DFT results

crystal & case & method & remark & quadrupole coupling C_Q of ⁷¹Ga [MHz] \\
\hline
amorphous InGaZnO₄ with a low mass density of 5.53 g cm⁻³ & Ga atom (bonded to 5 O at 1.83 to 2.19 Å), defect-free, melt-quenched sample 2 & HSE06 on r2SCAN geometries & such values missed their lab check; a learned potential made the glass & 26.5 \\
amorphous Ga2O3 & Ga atom (bonded to 5 O; 2.44 Å from the defect) at interstitial H (charge -1; as H on metal; nearest metals Ga at 1.6 Å, Ga at 2.4 Å, Ga at 2.6 Å, Ga at 2.9 Å and Ga at 2.9 Å) & LAK on r2SCAN geometries & such values missed their lab check; a learned potential made the glass; the structure isn't a minimum in HSE06; usually not the lowest form at this charge & 19.2 \\